| compound | symmetry | theory | result |
|---|---|---|---|
| rhombohedral AgHf4S8 | #166 | DFT (r2SCAN) | CIELAB lightness L* 60; CIELAB a* -4; b* (CIELAB color) -8; colour coordinate C* (CIELAB) 9 |
| Y2GeBr2 | R-3m | r2SCAN+rVV10 | bulk modulus K 30 GPa |
| AgIn | P-6m2 | DFT (r2SCAN) | Ag 4d projected DOS at the Fermi level (states/eV per Ag atom) 0.049; In 5s projected DOS at the Fermi level (states/eV per In atom) 0.12; In 5p projected DOS at the Fermi level (states/eV per In atom) 0.29 |
| rhombohedral Ca2Pd3Ge | #166 | DFT (r2SCAN) | reflectance (λ = 450 nm) 51 %; reflectance (λ = 550 nm) 62 %; reflectance (λ = 633 nm) 65 %; reflectance (λ = 650 nm) 64 % |